DFT results

Crystal  Space group  Case  Method  Result
Ti3Ta4SiC4  P3m1  Si_C^0 defect (site 2 of 4), 48-atom supercell  r2SCAN+SOC  density of states within about 0.4 eV of the Fermi level 0.457 states/eV per atom
CaSc2Zn9  C2/m  V_Zn^0 defect (site 1 of 4), 36-atom supercell  r2SCAN meta-GGA  density of states within about 0.4 eV of the Fermi level 0.558 states/eV per atom
CaAuGa6  P4/mmm  -  r2SCAN+SOC  density of states within about 0.4 eV of the Fermi level 0.267 states/eV per atom
MgV4O10  Amm2  W substituting for V (9-fold site), 1 in 12  DFT (PBEsol)  density of states within about 0.4 eV of the Fermi level 0.224 states/eV per atom; spin polarisation near the Fermi level 74.76 %; net spin moment of the cell 6.998 μB; largest spin moment on one atom 0.667 μB
TiTa3RuCo7  R3m  Cu_Ru defect, 1/4 substitution  DFT (PBEsol)  density of states within about 0.4 eV of the Fermi level 1.394 states/eV per atom; spin polarisation near the Fermi level -4.24 %; largest spin moment on one atom 0.318 μB
Hf2RuSi2  C2/m  V_Hf^0 defect (15-fold site), 30-atom supercell  HSE06 hybrid DFT  density of states within about 0.4 eV of the Fermi level 0.352 states/eV per atom
Ca2Rh3Pt  R-3m  Ba_Ca defect, 1/8 substitution  MS0  density of states within about 0.4 eV of the Fermi level 0.744 states/eV per atom
Hf2CN  R3m  -  r2SCAN+D3(BJ)-ATM  density of states within about 0.4 eV of the Fermi level 0.304 states/eV per atom
Ta3Si2  P4/mbm  neutral Si vacancy, 30-atom cell  SCAN+rVV10  density of states within about 0.4 eV of the Fermi level 0.428 states/eV per atom
MoFeRhNi  I-4m2  V_Fe^0 defect, 36-atom supercell  r2SCAN meta-GGA  density of states within about 0.4 eV of the Fermi level 0.687 states/eV per atom; spin polarisation near the Fermi level -22.75 %; net spin moment of the cell 20.96 μB; largest spin moment on one atom 2.911 μB
VWSn  I4/mmm  Ti_V defect, 1/10 substitution  DFT (PBEsol)  density of states within about 0.4 eV of the Fermi level 0.854 states/eV per atom
ZrNiAl  P-62m  Au_Ni defect (6-fold site), 11.1% Au doping  DFT (PBEsol)  density of states within about 0.4 eV of the Fermi level 0.576 states/eV per atom